Simulation summary

DFT (PBEsol) run on ScIn2N3 (space group Cc), Mg substituting for In (site 2 of 2), 1 in 12 finished: ΔE_sub = 0.2 eV
r2SCAN meta-GGA run on SnGe11 (space group Pm, No. 6), substitutional phosphorus impurity at the germanium site (PGe) (site 1 of 11), 1 in every 44 substituted (remark: doubtful) finished: ΔE_sub = 0.6 eV
DFT-LDA run on MgAl2Se4 (space group I-42m, No. 121), substitutional arsenic impurity at the selenium site (AsSe), 1 in every 20 substituted (remark: doubtful: it includes the strain energy of another functional's geometry) finished: ΔE_sub = 2.1 eV
r²SCAN+D3(BJ) run on wurtzite ZnSe (space group P63mc, No. 186), substitutional rhenium impurity at the zinc site (ReZn), 1 in every 24 substituted finished: ΔE_sub = 5.3 eV
DFT (PBEsol) run on ordered Ga0.5Al0.5P0.5As0.5 (space group P3m1, No. 156), substitutional tellurium impurity at the phosphorus site (TeP), 1 in every 9 substituted (remark: doubtful) finished: ΔE_sub = 1.2 eV
r2SCAN meta-GGA run on CuPtF6 (space group R-3), V substituting for Pt, 1 in 4 finished: ΔE_sub = -8.4 eV
r²SCAN+rVV10+SOC run on PbTe3 (space group P4/nmm, No. 129), substitutional phosphorus impurity at the tellurium site (PTe) (next to 6 Te), 1 in every 24 substituted (remark: doubtful: it includes the strain energy of another functional's geometry) finished: ΔE_sub = 0.9 eV
DFT (PBEsol) run on MgVO3 (space group Cmcm, No. 63), substitutional scandium impurity at the vanadium site (Sc_V), 1 in every 8 substituted (remark: doubtful: the cell's symmetry or starting geometry may have kept it from a lower structure) finished: ΔE_sub = -1.9 eV
r2SCAN meta-GGA run on In6PAs2Sb3 (space group P3m1, No. 156), substitutional germanium impurity at the arsenic site (GeAs) (site 2 of 2), 1 in every 6 substituted finished: ΔE_sub = 1.2 eV
r2SCAN meta-GGA run on Nb6WCN6 (space group Cm, No. 8), substitutional oxygen impurity at the nitrogen site (ON) (site 3 of 6), 1 in every 12 substituted finished: ΔE_sub = -1.2 eV
HSE06 hybrid DFT run on LaYBiTe (space group R3m, No. 160), substitutional selenium impurity at the tellurium site (SeTe), 1 in every 7 substituted finished: ΔE_sub = -0.6 eV
SevenNet-l3i5 (machine-learned potential) run on Y3Ir2Pd (space group C2/m, No. 12), substitutional cadmium impurity at the palladium site (CdPd), 1 in every 4 substituted finished: ΔE_sub = 1.2 eV
DFT (PBEsol) run on MoAl12 (space group Im-3), Nb substituting for Al, 1 in 48 finished: ΔE_sub = 0.5 eV
BEEF-vdW run on Y2RuNi3Si4 (space group P-4m2, No. 115), substitutional silver impurity at the nickel site (AgNi) (4-fold site), 1 in every 12 substituted (remark: doubtful: it includes the strain energy of another functional's geometry) finished: ΔE_sub = 1.6 eV
BLYP run on MgSiO3 ilmenite, substitutional ruthenium impurity at the silicon site (RuSi), 1 in every 14 substituted (remark: doubtful: it includes the strain energy of another functional's geometry) finished: ΔE_sub = 5.4 eV
DFT-LDA run on NiCuGa4 (space group Fmmm, No. 69), substitutional gold impurity at the nickel site (AuNi), 1 in every 4 substituted (remark: doubtful: it includes the strain energy of another functional's geometry) finished: ΔE_sub = 0.7 eV
DFT (PBEsol) run on Pd12CuSn3 (space group P4/mmm), Ga substituting for Sn (site 1 of 2), 1 in 6 finished: ΔE_sub = 0.3 eV
HSE06 hybrid DFT run on L1₂-ordered Pt3Ag, substitutional magnesium impurity at the platinum site (MgPt), 1 in every 24 substituted (remark: doubtful) finished: ΔE_sub = -2.0 eV
HSE06 hybrid DFT run on stannite Cu2HgSnSe4 (space group I-42m), Nb substituting for Sn, 1 in 4 finished: ΔE_sub = -0.2 eV
r2SCAN meta-GGA run on AgCu2TiS4 (space group I-42m, No. 121), substitutional selenium impurity at the sulfur site (SeS), 1 in every 16 substituted finished: ΔE_sub = 0.3 eV
HSE06 hybrid DFT run on NbTi3O8 (space group Pmm2, No. 25), substitutional chlorine impurity at the oxygen site (ClO) (site 2 of 6), 1 in every 16 substituted (remark: doubtful: it includes the strain energy of another functional's geometry) finished: ΔE_sub = 2.9 eV
r2SCAN meta-GGA run on ZrTaCSn (space group P-3m1, No. 164), substitutional nitrogen impurity at the carbon site (NC) (next to 6 Zr), 1 in every 8 substituted finished: ΔE_sub = -1.5 eV
SevenNet-0 (machine-learned potential) run on Hf2Zr7 (space group P-62m, No. 189), substitutional titanium impurity at the zirconium site (TiZr) (11-fold site), 1 in every 21 substituted finished: ΔE_sub = 0.0 eV
optB88-vdW run on PtTeSe4 (space group C2/m, No. 12), substitutional arsenic impurity at the selenium site (AsSe) (2-fold site), 1 in every 24 substituted (remark: doubtful: it includes the strain energy of another functional's geometry) finished: ΔE_sub = 0.1 eV